Simulation summary

When arsenic dioxide (P21/m, No. 11) is calculated with r2SCAN+rVV10 shifted to the HSE06 gap, the refractive index (589 nm, 41° from c) is 1.85, the n(589 nm) at 43° from the a axis is 1.92 and the index of refraction for b-polarized light (589 nm) is 2.14.
When C15H15NO (P21) is calculated with r2SCAN+rVV10 shifted to the HSE06 gap, the n(589 nm) at 24° from the a axis is 1.74, the index of refraction for b-polarized light (589 nm) is 1.78 and the refractive index (589 nm, 42° from c) is 1.80.
When Gd(OH)2Cl (Pnma) is calculated with r2SCAN+rVV10 shifted to the HSE06 gap, the real part of the refractive index for E ∥ a at 589 nm is 1.85, the index of refraction for b-polarized light (589 nm) is 1.85 and the refractive index n_c at 589 nm is 1.82.
We ran r2SCAN shifted to the HSE06 gap + SOC on W2SeS3 (P-6m2, No. 187) and found that its ordinary refractive index at 589 nm is 4.38 and its refractive index n_c at 589 nm is 3.10.
When Cs2RbInBi2 (Ibam, No. 72) is calculated with r2SCAN shifted to the HSE06 gap + SOC, the real part of the refractive index for E ∥ a at 589 nm is 2.87, the index of refraction for b-polarized light (589 nm) is 2.88 and the refractive index n_c at 589 nm is 3.11.
We ran r2SCAN shifted to the HSE06 gap on InGa2CrS6 (C2/c, No. 15) and found that its n(589 nm) at 29° from the a axis is 2.86, its refractive index (589 nm, 40° from c) is 2.90 and its refractive index at 589 nm for light polarized at 11° to b is 2.92.
When CaGeS2 (Pmc21) is calculated with r2SCAN shifted to the HSE06 gap, the real part of the refractive index for E ∥ a at 589 nm is 3.99, the index of refraction for b-polarized light (589 nm) is 3.09 and the refractive index n_c at 589 nm is 3.10.
We ran r2SCAN shifted to the HSE06 gap on Ag2CrO4 (I-42m) and found that its ordinary refractive index at 589 nm is 2.53 and its refractive index n_c at 589 nm is 2.98.
When Rb2UOS3 (Immm) is calculated with r2SCAN+rVV10 shifted to the HSE06 gap, the real part of the refractive index for E ∥ a at 589 nm is 2.35, the index of refraction for b-polarized light (589 nm) is 3.31 and the refractive index n_c at 589 nm is 2.95.
When zabuyelite (Li2CO3) (C2/c) is calculated with r2SCAN shifted to the HSE06 gap, the refractive index (589 nm, 4° from c) is 1.44, the refractive index at 589 nm for light polarized almost perpendicular to the bc plane is 1.60 and the index of refraction for b-polarized light (589 nm) is 1.61. Experimentally, it has a refractive index of 1.43 (monoclinic, at 589 nm, lower of two listed values).
We ran r2SCAN+rVV10 shifted to the HSE06 gap on Zn2HfCl8 (C2/m, No. 12) and found that its index of refraction for b-polarized light (589 nm) is 1.77, its n(589 nm) at 17° from the a axis is 1.84 and its refractive index (589 nm, 22° from c) is 1.87.
We ran r2SCAN+rVV10 shifted to the HSE06 gap on Fr4TiSe4 (I-42m) and found that its ordinary refractive index at 589 nm is 2.20 and its refractive index n_c at 589 nm is 2.21.
When LuAM (LuAM) is calculated with r2SCAN shifted to the HSE06 gap, the refractive index (589 nm, 3° from c) is 1.86, the index of refraction for b-polarized light (589 nm) is 1.87 and the refractive index at 589 nm for light polarized almost perpendicular to the bc plane is 1.88.
When TlAtO3 (R3m, No. 160) is calculated with r2SCAN shifted to the HSE06 gap + SOC, the ordinary refractive index at 589 nm is 2.84 and the refractive index n_c at 589 nm is 2.57.
When KCuRhF6 (Imma, No. 74) is calculated with r2SCAN shifted to the HSE06 gap, the real part of the refractive index for E ∥ a at 589 nm is 1.64, the index of refraction for b-polarized light (589 nm) is 1.62 and the refractive index n_c at 589 nm is 1.61.
When Sr2CaPbS4 (P2/m) is calculated with r2SCAN+rVV10 shifted to the HSE06 gap, the n(589 nm) at 5° from the a axis is 2.47, the index of refraction for b-polarized light (589 nm) is 2.50 and the refractive index at 589 nm nearly normal to the ab plane is 2.50.